Relaxed structures from a DFT study of a Ga dangling bond (backed by three As) near the interface of Al2O3 on In0.5Ga0.5As(110)

They can include metastable forms and reference structures, such as a clean host or a free molecule. Learned potentials proposed many of the starting structures, and made any amorphous part.

A reaction's end (Al60As54FGa30H4In24O90, net moment 1 μB), relaxed in r2SCAN:
263
Lattice="11.849 0 0 0 12.4576 0 0.4713 -0.3127 30.4117" pbc="T T T"
As 1.685 4.162 0.092
As 1.646 8.265 0.158
As 7.355 8.272 0.173
As 1.661 0.02 0.281
As 7.817 4.145 0.416
Ga 3.12 6.232 0.453
Ga 9.069 1.898 0.646
Ga 8.888 6.46 0.655
Ga 8.941 10.022 0.731
Ga 2.821 2.141 0.791
Ga 2.761 10.332 0.767
As 7.734 12.28 0.795
H 8.551 12.296 2.071
In 0.252 4.165 2.304
In 0.3 8.253 2.414
In 6.139 4.206 2.488
As 10.461 6.231 2.528
In 6.068 8.252 2.46
In 0.199 12.393 2.467
As 10.516 2.065 2.599
As 4.487 2.157 2.574
As 4.453 6.203 2.555
As 4.42 10.301 2.577
As 10.475 10.275 2.621
In 5.865 -0.022 2.687
As 1.721 4.169 4.527
As 1.759 -0.008 4.597
As 7.644 -0.005 4.646
Ga 3.094 2.107 4.633
Ga 9.041 2.072 4.622
As 7.705 4.161 4.594
Ga 3.153 6.204 4.632
Ga 9.075 6.241 4.608
As 1.771 8.269 4.598
As 7.669 8.294 4.56
Ga 9.033 10.364 4.639
Ga 3.097 10.36 4.665
In 0.152 4.166 6.627
In 0.166 0.015 6.678
As 4.49 2.098 6.675
As 10.409 2.082 6.688
In 6.109 4.164 6.685
As 4.5 6.227 6.696
As 10.412 6.243 6.689
In 0.16 8.314 6.662
In 6.097 8.303 6.664
As 4.504 10.387 6.694
As 10.413 10.396 6.686
In 6.087 0.019 6.751
Ga 3.119 2.116 8.729
As 1.746 4.184 8.719
Ga 3.12 6.254 8.742
As 1.757 8.335 8.749
As 7.7 8.331 8.745
Ga 3.124 10.409 8.742
As 1.761 0.031 8.761
As 7.701 0.029 8.808
Ga 9.066 2.103 8.776
As 7.707 4.178 8.771
Ga 9.065 6.261 8.773
Ga 9.06 10.41 8.755
As 4.504 2.124 10.773
As 10.433 2.119 10.847
In 0.18 4.192 10.825
As 4.506 6.261 10.789
As 10.44 6.277 10.849
In 6.102 8.335 10.823
As 4.522 10.42 10.777
As 10.415 10.423 10.82
In 0.18 0.035 10.862
In 6.093 0.056 10.881
In 6.116 4.194 10.857
In 0.188 8.36 10.856
Ga 3.173 2.103 12.844
Ga 3.151 6.274 12.84
Ga 3.207 10.436 12.849
As 1.801 0.017 12.935
Ga 9.06 2.131 12.919
As 1.812 4.188 12.879
Ga 9.075 6.324 12.924
As 1.807 8.368 12.928
As 7.672 8.359 12.921
Ga 9.006 10.465 12.85
As 7.668 0.098 12.972
As 7.715 4.239 12.952
As 4.729 10.533 14.823
As 4.514 2.127 14.917
As 10.507 2.125 14.943
In 12.046 4.206 14.93
As 4.415 6.268 14.949
As 10.331 10.417 14.9
In 11.979 -0.007 14.976
In 6.066 4.199 15.007
As 10.5 6.316 14.98
In 6.063 8.29 15.006
In 12.043 8.474 15.018
In 6.333 0.169 15.263
Ga 3.14 10.611 16.614
Ga 2.657 6.591 16.67
Ga 2.971 2.483 16.823
As 7.926 3.926 16.931
Ga 8.907 10.318 16.927
As 1.843 0.223 16.983
Ga 9.057 6.092 16.974
As 7.588 8.107 17.143
Ga 9.598 1.902 17.248
As 1.405 4.502 17.217
As 1.637 8.754 17.193
As 7.84 0.089 17.443
H 7.131 4.104 18.206
F 4.457 10.994 18.181
O 3.58 6.54 18.337
O 10.284 9.956 18.294
O 10.891 2.802 18.44
H 4.114 0.907 18.522
O 9.963 5.525 18.871
O 10.478 0.454 19.071
Al 11.332 4.433 19.117
O 5.01 3.97 19.223
Al 10.902 11.298 19.25
Al 2.034 -0.033 19.399
O 3.693 1.055 19.384
Al 3.786 5.175 19.393
O 5.117 8.894 19.514
Al 3.812 7.735 19.614
Al 6.984 8.38 19.605
Al 9.682 9.045 19.717
O 7.993 9.816 19.668
O 0.718 11.09 19.723
O 8.706 7.604 19.874
Al 11.172 1.787 19.973
Al 4.78 10.598 19.974
O 6.253 11.52 20.098
Al 4.072 2.641 20.156
O 2.749 3.975 20.219
O 1.14 1.303 20.301
Al 8.976 5.979 20.267
O 3.076 11.097 20.277
O 0.664 5.582 20.414
O 2.225 8.202 20.383
O 5.969 2.255 20.55
Al 6.268 3.957 20.487
Al 1.782 9.94 20.52
O 7.337 5.334 20.571
O 4.47 6.388 20.551
O 10.878 3.538 20.742
O 11.242 8.456 20.653
Al 6.273 0.603 20.836
O 10.013 10.661 20.777
Al 8.015 11.122 20.777
Al 0.717 7.276 20.923
O 8.015 0.443 21.148
O 6.636 7.882 21.377
Al 1.647 4.52 21.509
Al 5.891 6.268 21.636
O 10.665 1.129 21.713
O 3.51 2.173 21.811
Al 1.836 1.723 21.858
O 9.797 5.864 21.886
O 5.428 4.447 21.975
Al 11.118 9.871 21.986
O 4.919 10.132 22.004
O 5.153 0.374 22.112
Al 8.997 1.327 22.249
O 1.114 9.867 22.154
Al 10.17 4.125 22.264
O 7.714 10.394 22.398
O 1.072 3.134 22.542
Al 6.353 9.214 22.503
O 8.709 3.062 22.624
O 2.592 5.359 22.731
O 0.511 6.972 22.722
O 1.393 0.426 23
Al 10.576 7.074 23.03
Al 11.44 0.347 23.091
Al 4.799 1.911 23.085
O 5.152 6.541 23.203
O 10.375 8.801 23.192
Al 4.712 11.491 23.178
O 10.991 11.167 23.304
Al 4.293 4.969 23.384
O 8.905 0.353 23.73
Al 1.918 9.605 23.711
O 11.075 4.312 23.757
O 2.83 8.114 23.825
O 6.424 1.884 23.931
Al 1.919 6.545 23.928
Al 7.904 11.299 23.948
Al 7.563 3.221 24.132
O 4.272 3.374 24.127
O 3.178 10.819 24.134
O 4.066 0.674 24.238
O 6.06 8.703 24.161
O 6.201 11.599 24.172
Al 0.417 2.929 24.342
O 11.147 1.479 24.406
Al 4.471 7.614 24.41
Al 2.32 0.519 24.528
O 10.077 6.647 24.648
Al 10.672 9.969 24.608
O 6.928 4.7 24.654
O 3.541 5.977 24.928
O 0.655 9.622 24.916
O 2.03 2.193 24.985
O 8.817 10.19 24.963
Al 5.923 0.544 25.306
Al 9.452 1.188 25.253
Al 11.184 5.272 25.293
O 8.787 2.838 25.369
O 0.857 6.337 25.403
Al 3.669 2.729 25.639
O 12.047 3.781 25.899
Al 6.509 8.477 25.875
O 7.672 0.372 25.976
Al 3.306 10.969 25.968
O 2.026 -0.266 26.065
O 7.475 6.975 26.068
O 4.777 8.138 26.133
Al 9.224 6.983 26.175
Al 6.818 5.264 26.281
O 4.912 11.432 26.32
O 5.011 1.758 26.386
O 10.734 10.28 26.377
Al 3.739 5.559 26.656
O 2.954 3.937 26.779
O 10.141 5.593 26.785
O 2.492 9.661 26.827
Al 0.623 9.907 26.77
Al 8.941 10.05 26.793
O 10.038 1.335 26.905
O 7.093 9.77 26.927
O 5.336 5.377 27.067
Al 1.143 6.774 27.146
Al 8.944 2.995 27.165
Al 1.286 3.624 27.301
O 9.414 8.325 27.297
O 2.861 6.913 27.445
O 7.694 4.262 27.487
Al 3.699 8.518 27.535
O 12.116 8.236 27.583
Al 7.891 0.286 27.741
Al 5.729 10.687 27.711
O 0.917 1.918 27.836
Al 1.738 0.262 27.855
O 0.694 5.237 27.965
O 0.471 11.404 27.971
O 9.04 11.406 27.999
Al 4.952 1.17 28.119
O 3.379 0.521 28.243
Al 11.057 1.796 28.243
O 6.256 -0.176 28.331
O 7.989 1.943 28.28
O 10.372 3.446 28.319
Al 10.811 5.157 28.368
O 4.696 9.546 28.499
Al 10.637 8.214 28.625
Al 10.695 11.434 28.789
Al 6.917 3.285 28.869
O 5.399 2.525 29.09
O 10.488 6.568 29.36
O 10.682 0.658 29.513
O 10.573 9.77 29.497
H 4.673 5.934 29.728

A reaction's end (Al60As54FGa30H4In24O90, net moment 1 μB), relaxed in r2SCAN under constraints:
263
Lattice="11.849 0 0 0 12.4576 0 0.4713 -0.3127 30.4117" pbc="T T T"
As 1.665 4.149 0.095
As 1.629 8.253 0.157
As 7.349 8.27 0.162
As 1.643 0.005 0.285
As 7.818 4.149 0.421
Ga 3.1 6.218 0.452
Ga 9.064 1.9 0.643
Ga 8.886 6.464 0.652
Ga 8.931 10.025 0.722
Ga 2.795 2.125 0.797
Ga 2.746 10.319 0.765
As 7.727 12.281 0.792
H 8.541 12.297 2.071
In 0.232 4.151 2.306
In 0.283 8.241 2.411
In 6.055 8.236 2.446
In 6.122 4.193 2.478
As 4.436 6.188 2.55
As 10.446 6.221 2.531
In 0.176 12.376 2.466
As 4.469 2.143 2.57
As 10.499 2.052 2.606
As 4.406 10.285 2.571
As 10.454 10.26 2.622
In 5.848 12.421 2.677
As 1.701 4.149 4.527
As 1.738 -0.029 4.592
As 7.619 -0.025 4.642
Ga 3.073 2.086 4.628
Ga 9.015 2.052 4.621
As 7.68 4.141 4.59
Ga 3.133 6.184 4.627
Ga 9.05 6.22 4.604
As 1.752 8.25 4.592
As 7.644 8.273 4.555
Ga 9.006 10.343 4.635
Ga 3.078 10.34 4.655
In 0.125 4.138 6.622
In 0.13 8.287 6.647
In 0.136 -0.013 6.667
In 6.06 -0.007 6.746
As 4.461 2.07 6.673
As 10.382 2.055 6.686
In 6.081 4.136 6.678
As 4.472 6.199 6.694
As 10.384 6.215 6.684
In 6.069 8.274 6.657
As 4.479 10.36 6.685
As 10.384 10.369 6.682
Ga 3.083 2.084 8.723
As 1.709 4.151 8.72
Ga 3.084 6.221 8.735
As 1.724 8.303 8.734
As 7.669 8.297 8.74
Ga 3.088 10.378 8.723
Ga 9.028 10.378 8.749
As 1.726 -0.002 8.752
As 7.67 -0.002 8.806
Ga 9.035 2.071 8.773
As 7.675 4.145 8.765
Ga 9.033 6.227 8.765
As 4.493 10.385 10.75
As 4.465 2.086 10.767
In 6.074 4.155 10.844
In 11.99 4.152 10.829
As 4.47 6.225 10.781
As 10.399 6.238 10.844
In 6.068 8.295 10.815
In 11.995 8.32 10.832
As 10.374 10.386 10.818
In 6.06 0.024 10.88
In 11.989 -0.002 10.851
As 10.39 2.08 10.851
Ga 3.143 2.06 12.843
Ga 3.118 6.232 12.833
Ga 3.171 10.392 12.808
Ga 8.95 10.43 12.842
As 1.764 -0.024 12.921
Ga 9.006 2.091 12.919
As 1.781 4.146 12.88
As 7.661 4.196 12.943
Ga 9.017 6.277 12.909
As 1.769 8.323 12.898
As 7.622 8.322 12.924
As 7.609 0.054 12.99
As 4.661 10.485 14.816
In 11.908 -0.028 14.94
As 4.484 2.082 14.92
As 10.458 2.107 14.939
In 12.026 4.169 14.939
As 4.38 6.223 14.948
In 11.947 8.399 14.939
As 10.284 10.383 14.881
In 6.036 4.155 15.019
As 10.435 6.248 14.961
In 6.02 8.25 15.022
In 6.278 0.126 15.305
Ga 2.811 10.504 16.328
Ga 2.622 6.546 16.661
Ga 2.938 2.407 16.83
As 7.905 3.902 16.937
Ga 8.906 10.307 16.939
As 1.767 0.168 16.958
Ga 9.026 6.073 16.988
As 7.574 8.104 17.148
As 1.496 8.66 17.142
As 1.381 4.468 17.228
Ga 9.584 1.872 17.264
As 7.826 0.063 17.463
H 7.105 4.071 18.209
O 3.552 6.574 18.331
O 10.301 9.96 18.295
O 10.866 2.796 18.44
F 4.681 11.386 18.37
H 4.246 0.597 18.748
O 9.951 5.523 18.864
O 10.487 0.453 19.08
Al 11.324 4.431 19.1
O 5.011 3.996 19.206
Al 10.93 11.3 19.247
O 3.63 1.099 19.325
Al 2.051 -0.026 19.388
Al 3.791 5.207 19.389
O 5.118 8.967 19.485
Al 3.834 7.779 19.596
Al 6.997 8.423 19.603
Al 9.705 9.052 19.725
O 8.034 9.838 19.682
O 0.744 11.088 19.725
O 8.717 7.617 19.866
Al 11.185 1.791 19.975
Al 4.838 10.676 19.994
Al 4.082 2.645 20.122
O 2.759 3.994 20.203
O 6.349 11.522 20.23
O 1.153 1.314 20.287
Al 8.984 5.994 20.268
O 3.105 11.127 20.29
O 0.682 5.608 20.416
O 2.24 8.238 20.36
O 5.988 2.26 20.499
Al 6.271 3.972 20.469
O 4.498 6.427 20.525
Al 1.823 9.973 20.549
O 7.344 5.351 20.572
O 10.9 3.554 20.736
O 11.254 8.467 20.667
O 10.047 10.679 20.787
Al 8.078 11.139 20.813
Al 6.353 0.637 20.889
Al 0.74 7.299 20.921
O 8.09 0.481 21.174
O 6.639 7.92 21.365
Al 1.664 4.538 21.499
Al 5.91 6.292 21.621
O 10.714 1.151 21.727
Al 1.861 1.739 21.843
O 3.533 2.205 21.798
O 9.816 5.886 21.884
O 5.433 4.462 21.958
Al 11.143 9.887 21.998
O 4.938 10.161 22.03
O 5.179 0.417 22.118
O 1.138 9.883 22.169
Al 9.056 1.359 22.279
Al 10.204 4.151 22.26
O 7.765 10.403 22.43
O 1.097 3.149 22.534
Al 6.38 9.247 22.509
O 8.75 3.089 22.638
O 2.61 5.381 22.722
O 0.536 7 22.723
O 1.43 0.445 22.996
Al 10.6 7.095 23.03
Al 11.483 0.361 23.101
Al 4.814 1.948 23.085
O 5.172 6.559 23.19
O 10.399 8.822 23.205
Al 4.737 11.528 23.187
O 11.02 11.186 23.316
Al 4.308 4.991 23.372
Al 1.944 9.628 23.726
O 8.941 0.375 23.751
O 11.112 4.338 23.752
O 2.856 8.138 23.827
O 6.448 1.917 23.931
Al 1.941 6.568 23.925
Al 7.933 11.324 23.97
Al 7.596 3.246 24.138
O 4.292 3.403 24.128
O 3.193 10.854 24.144
O 4.095 0.701 24.239
O 6.09 8.715 24.163
O 6.228 11.629 24.177
Al 0.45 2.951 24.338
O 11.182 1.499 24.411
Al 4.499 7.634 24.404
Al 2.35 0.536 24.529
O 10.1 6.662 24.648
Al 10.695 9.988 24.621
O 6.96 4.726 24.654
O 3.564 5.998 24.921
O 0.678 9.641 24.929
O 2.056 2.212 24.983
O 8.842 10.21 24.98
Al 5.949 0.577 25.305
Al 9.492 1.213 25.264
Al 11.21 5.291 25.293
O 8.819 2.859 25.376
O 0.882 6.357 25.404
Al 3.69 2.753 25.64
O 12.071 3.8 25.898
Al 6.533 8.495 25.878
O 7.69 0.395 25.982
Al 3.326 10.992 25.979
O 2.051 -0.237 26.073
O 7.5 6.995 26.073
O 4.801 8.156 26.13
Al 9.249 7 26.176
Al 6.842 5.285 26.282
O 4.933 11.45 26.326
O 5.027 1.778 26.389
O 10.757 10.296 26.392
Al 3.761 5.581 26.65
O 2.974 3.96 26.779
O 10.166 5.61 26.787
O 2.514 9.682 26.834
Al 0.645 9.924 26.78
Al 8.963 10.064 26.805
O 10.066 1.355 26.915
O 7.114 9.786 26.935
O 5.357 5.394 27.062
Al 1.165 6.792 27.147
Al 8.967 3.016 27.172
Al 1.307 3.643 27.302
O 9.437 8.338 27.303
O 2.884 6.933 27.442
O 7.716 4.282 27.489
Al 3.724 8.536 27.531
O 12.138 8.252 27.589
Al 7.907 0.304 27.745
Al 5.748 10.704 27.717
O 0.937 1.937 27.841
Al 1.757 0.282 27.859
O 0.718 5.256 27.966
O 0.49 11.423 27.977
O 9.057 11.427 28.005
Al 4.968 1.187 28.123
O 6.273 -0.158 28.338
O 3.397 0.537 28.263
Al 11.08 1.816 28.257
O 8.01 1.962 28.282
O 10.393 3.467 28.328
Al 10.835 5.176 28.37
O 4.716 9.56 28.503
Al 10.658 8.228 28.63
Al 10.713 11.45 28.793
Al 6.932 3.304 28.865
O 5.415 2.547 29.084
O 10.502 6.582 29.366
O 10.694 0.674 29.522
O 10.583 9.784 29.501
H 4.651 5.92 29.724

A reaction's end (Al60As54FGa30H4In24O90, net moment 1 μB), relaxed in r2SCAN:
263
Lattice="11.849 0 0 0 12.4576 0 0.4713 -0.3127 30.4117" pbc="T T T"
As 1.664 4.13 0.129
As 1.633 8.239 0.184
As 7.35 8.261 0.187
As 1.637 12.44 0.308
As 7.803 4.134 0.422
Ga 3.101 6.2 0.479
Ga 9.061 1.889 0.646
Ga 8.883 6.447 0.662
Ga 8.933 10.022 0.733
Ga 2.776 2.1 0.846
Ga 2.739 10.304 0.813
As 7.721 12.273 0.809
H 8.533 12.285 2.088
In 0.232 4.136 2.339
In 0.28 8.228 2.434
In 6.123 4.176 2.499
In 6.061 8.223 2.476
In 0.181 12.367 2.495
As 10.492 2.038 2.62
As 4.463 2.13 2.619
As 4.439 6.175 2.578
As 10.442 6.205 2.551
As 4.41 10.27 2.611
As 10.454 10.252 2.64
In 5.848 12.41 2.708
As 1.742 -0.039 4.627
Ga 9.019 2.037 4.645
As 1.702 4.137 4.566
As 7.68 4.125 4.617
Ga 9.054 6.205 4.633
As 1.75 8.238 4.62
As 7.65 8.259 4.587
As 7.619 -0.038 4.676
Ga 3.075 2.076 4.69
Ga 3.135 6.173 4.656
Ga 3.08 10.326 4.696
Ga 9.011 10.332 4.659
In 0.145 -0.023 6.701
As 10.386 2.043 6.717
In 0.133 4.124 6.665
In 6.084 4.124 6.71
As 4.474 6.188 6.725
As 10.389 6.201 6.722
In 0.133 8.277 6.68
In 6.073 8.262 6.689
As 4.481 10.348 6.729
As 10.387 10.361 6.711
In 6.062 -0.017 6.785
As 4.462 2.06 6.751
As 1.739 -0.015 8.789
Ga 3.095 2.072 8.823
Ga 9.04 2.059 8.804
As 1.718 4.136 8.77
As 7.678 4.131 8.8
Ga 3.088 6.209 8.768
Ga 9.036 6.215 8.806
As 1.726 8.292 8.771
As 7.674 8.286 8.773
Ga 3.102 10.362 8.778
Ga 9.028 10.372 8.778
As 7.667 -0.008 8.852
As 4.48 6.204 10.808
As 4.512 10.374 10.81
As 10.372 10.381 10.846
In 6.072 0.017 10.942
In 11.996 -0.01 10.873
As 4.461 2.074 10.908
As 10.391 2.07 10.887
In 6.083 4.137 10.884
In 11.99 4.142 10.869
As 10.403 6.226 10.89
In 6.076 8.274 10.85
In 11.997 8.317 10.87
As 1.772 -0.035 12.944
As 1.764 4.155 12.932
Ga 3.126 6.224 12.855
As 1.808 8.327 12.907
Ga 3.207 10.394 12.884
Ga 8.947 10.387 12.867
Ga 3.103 2.073 12.995
Ga 9.008 2.087 12.956
As 7.644 4.172 13.003
Ga 9.051 6.231 12.977
As 7.644 8.271 12.954
As 7.628 0.04 13.056
In 11.864 -0.074 14.891
As 10.304 10.312 14.874
As 4.716 10.5 14.881
As 10.466 2.091 14.968
In 12.067 4.139 15.034
As 4.375 6.244 14.969
As 10.512 6.249 15.018
In 6.047 8.251 15.046
In 12.05 8.403 14.968
As 4.402 2.119 15.137
In 5.991 4.177 15.077
In 6.242 0.222 15.333
Ga 3.078 10.455 16.631
Ga 2.64 6.481 16.715
As 1.632 -0.038 16.937
As 7.9 3.967 16.912
Ga 8.97 9.993 16.93
Ga 9.082 6.055 17.013
Ga 2.81 2.086 17.06
Ga 9.521 2 17.25
As 7.55 7.954 17.194
As 1.534 8.608 17.189
As 1.483 4.295 17.328
H 8.185 11.481 17.365
As 7.527 0.629 17.619
F 4.39 10.912 18.15
H 7.167 4.113 18.224
O 10.354 9.875 18.314
O 3.562 6.59 18.371
O 10.801 2.808 18.46
O 3.371 1.441 18.912
O 9.976 5.529 18.87
O 10.441 0.417 19.046
Al 11.335 4.42 19.138
O 4.968 4.026 19.156
Al 10.943 11.279 19.22
Al 2.071 0.108 19.322
Al 3.772 5.232 19.435
O 5.149 8.923 19.522
Al 3.834 7.784 19.638
Al 7.01 8.389 19.626
O 8.028 9.825 19.65
O 0.753 11.127 19.733
Al 9.715 9.041 19.76
O 8.726 7.611 19.904
Al 4.795 10.636 19.94
Al 11.119 1.76 19.958
Al 4.01 2.642 20.026
O 6.283 11.522 20.04
O 1.067 1.33 20.278
O 2.749 4.036 20.252
Al 8.979 5.978 20.268
O 3.13 11.283 20.275
Al 6.222 3.977 20.422
O 0.679 5.648 20.429
O 2.265 8.321 20.387
O 5.904 2.274 20.459
O 7.33 5.338 20.548
O 4.478 6.436 20.576
Al 1.86 10.079 20.568
Al 6.308 0.638 20.72
O 11.248 8.467 20.699
O 10.898 3.559 20.75
O 10.033 10.673 20.773
Al 8.043 11.135 20.763
Al 0.762 7.343 20.934
O 8.03 0.466 21.109
O 6.652 7.898 21.388
Al 1.636 4.564 21.52
Al 5.915 6.276 21.638
O 10.636 1.148 21.702
O 3.507 2.101 21.696
Al 1.817 1.742 21.81
O 5.429 4.458 21.945
O 9.798 5.878 21.889
O 5.238 0.393 22.049
Al 11.14 9.9 21.992
O 4.913 10.161 21.98
Al 8.974 1.349 22.243
O 1.139 9.918 22.17
Al 10.172 4.142 22.264
O 7.715 10.414 22.382
O 1.099 3.156 22.541
Al 6.346 9.242 22.493
O 8.705 3.086 22.619
O 2.597 5.395 22.736
O 0.536 7.019 22.734
O 1.377 0.451 22.967
Al 4.806 1.921 22.995
Al 10.592 7.104 23.014
Al 11.431 0.373 23.072
Al 4.726 11.542 23.136
O 5.175 6.545 23.206
O 10.385 8.83 23.198
O 10.993 11.194 23.309
Al 4.298 4.982 23.362
O 8.895 0.373 23.72
O 11.09 4.331 23.746
Al 1.928 9.62 23.724
O 2.848 8.134 23.835
O 6.417 1.91 23.906
Al 1.931 6.569 23.938
Al 7.904 11.315 23.934
O 4.067 0.678 24.143
Al 7.554 3.244 24.122
O 4.246 3.368 24.058
O 3.175 10.846 24.12
O 6.063 8.726 24.152
O 6.202 11.618 24.156
Al 0.428 2.94 24.325
O 11.14 1.505 24.387
Al 4.487 7.621 24.406
Al 2.329 0.515 24.48
O 10.092 6.665 24.635
Al 10.675 9.993 24.61
O 6.898 4.709 24.658
O 3.558 5.987 24.927
O 0.657 9.637 24.921
O 2.03 2.186 24.968
O 8.819 10.217 24.961
Al 9.452 1.214 25.239
Al 5.932 0.578 25.268
Al 11.197 5.291 25.281
O 8.783 2.863 25.358
O 0.87 6.354 25.409
Al 3.659 2.747 25.589
O 12.058 3.797 25.882
Al 6.519 8.496 25.864
O 2.038 -0.245 26.039
O 7.667 0.405 25.965
Al 3.31 10.98 25.951
O 7.486 6.992 26.052
O 4.791 8.147 26.127
Al 9.236 6.999 26.162
O 4.976 1.756 26.343
Al 6.819 5.285 26.283
O 4.911 11.445 26.307
O 10.736 10.291 26.383
Al 3.75 5.572 26.656
O 2.962 3.949 26.752
O 10.157 5.612 26.776
O 2.498 9.674 26.817
Al 0.627 9.915 26.77
Al 8.941 10.066 26.79
O 10.044 1.36 26.889
O 7.096 9.787 26.921
O 5.345 5.403 27.086
Al 8.949 3.014 27.155
Al 1.152 6.785 27.152
Al 1.294 3.636 27.277
O 9.416 8.337 27.293
O 2.87 6.928 27.446
O 7.704 4.283 27.482
Al 3.71 8.532 27.521
O 12.122 8.247 27.59
Al 7.882 0.305 27.729
Al 5.725 10.704 27.699
Al 1.738 0.284 27.808
O 0.916 1.935 27.823
O 0.708 5.241 27.965
O 0.476 11.426 27.961
O 9.037 11.429 27.991
Al 4.933 1.184 28.091
Al 11.056 1.813 28.237
O 6.247 -0.155 28.316
O 3.365 0.527 28.256
O 7.997 1.96 28.271
O 10.373 3.464 28.314
Al 10.82 5.171 28.36
O 4.702 9.557 28.49
Al 10.635 8.224 28.624
Al 10.695 11.448 28.778
Al 6.917 3.299 28.851
O 5.395 2.548 29.038
O 10.487 6.575 29.36
O 10.676 0.673 29.506
O 10.565 9.784 29.494
H 4.648 5.897 29.749
